{"formula": "reaction Cu(acac)2* → Cu(acac)* + acac* on Al-terminated θ-CuAl2(001)", "case": "acac: acetylacetonate", "xc": "optB88-vdW//rev-vdW-DF2", "remark": "this method puts whole depositions too far uphill; the surface itself rearranges", "reaction energy (each species adsorbed separately) [eV]": -1.62}
{"formula": "α-cristobalite SiO2(101) with single silanols (one OH per surface Si) at 4.9 per nm²", "case": "reaction O-Ta(NMe2)4* + O → O-Ta(NMe2)3(NMeCH2)* + OH (hydrogen abstraction by a radical; following O-H* + Ta(NMe2)5 → O-Ta(NMe2)4* + HNMe2; the grafted Ta is bonded to one O of the surface), 1.63 nm² supercell", "xc": "r²SCAN+rVV10", "remark": "not checked against measurements; other bonds change too", "reaction energy (from the separated reactants to the separated products) [eV]": -1.03}
{"formula": "Ir(hfac)(ads) → Ir(ads) + hfac(ads) on Ir(100)", "case": "hfac: hexafluoroacetylacetonate", "xc": "r²SCAN+rVV10//rev-vdW-DF2", "remark": "this method puts whole depositions too far uphill", "reaction energy (each species adsorbed separately) [eV]": -0.05}
{"formula": "Rh(CH3)(CO)2(ads) → Rh(CO)2(ads) + CH3(ads) on Rh(100)", "xc": "rev-vdW-DF2", "remark": "this method puts whole depositions too far uphill", "reaction energy (each species adsorbed separately) [eV]": -0.19}
{"formula": "glassy As2Se3", "case": "reaction As-As + H2 → As-H + H-As of one molecule with one As-As bond, at one 2.54 Å bond picked for a low product, with the attacked As bonded to 2 Se and 1 As, and the leaving As to 2 Se and 1 As at angles of 84° and 114° to the bond", "xc": "rev-vdW-DF2 on r²SCAN+rVV10 geometries", "remark": "the same calculation in r2SCAN+rVV10 missed its lab check on reaction energies; a learned potential made the glass", "reaction energy (from the free gas and the empty glass, negative if favourable) [eV]": 0.27}
{"formula": "the reaction AlHF* → AlH* + F* on Al-terminated D023-ZrAl3(110)", "xc": "rev-vdW-DF2", "remark": "this method puts whole depositions too far uphill", "reaction energy (each species adsorbed separately) [eV]": 0.13}
{"formula": "the reaction CH3CH2CHC* → CH3CHCHC* + H* on Co/Si-terminated CoSi2(110)", "xc": "RPBE//rev-vdW-DF2", "remark": "not checked against measurements", "reaction energy (each species adsorbed separately) [eV]": 0.62}
{"formula": "the reaction Al(CH3)Cl2* → Al(CH3)Cl* + Cl* on Al-terminated Ni2Al3(10-11)", "xc": "r²SCAN+rVV10//rev-vdW-DF2", "remark": "this method puts whole depositions too far uphill", "reaction energy (each species adsorbed separately) [eV]": 0.21}
{"formula": "dissociation of adsorbed N2O into NO* and N* on Ru(0001) bearing 1.3 1,5-cyclooctadiene per nm²", "case": "1.59 nm² cell, cod: 1,5-cyclooctadiene", "xc": "optB88-vdW//rev-vdW-DF2", "remark": "not checked against measurements", "reaction energy (each species adsorbed separately) [eV]": -2.18}
{"formula": "(111) surface of silicon with every outermost atom terminated by a single bromine atom", "case": "etch step (*Si)3SiBr + HF(g) → (*Si)2SiBrF + *SiH (HF breaking the Si-Si back bond), cell area 1.15 nm²", "xc": "RPBE//r²SCAN+rVV10", "remark": "not checked against measurements; other bonds change too; the product probably lies well above its usual form", "reaction energy (from the separated reactants to the product) [eV]": 1.39}
{"formula": "the reaction (CH3)2NNH2* → N(CH3)2* + NH2* on Pt(111)", "xc": "rev-vdW-DF2", "remark": "not checked against measurements", "reaction energy (each species adsorbed separately) [eV]": -0.33}
{"formula": "surface reaction CH3OH_ads → CH3O_ads + H_ads on Mo(321) with 2.7 × 10¹⁴ cm⁻² of preadsorbed CH2CHCH2", "case": "supercell area of 1.11 nm²", "xc": "RPBE//rev-vdW-DF2", "remark": "not checked against measurements; the layer rearranges into a higher form than its reference, and a lower one may exist", "reaction energy (each species adsorbed separately) [eV]": -1.49}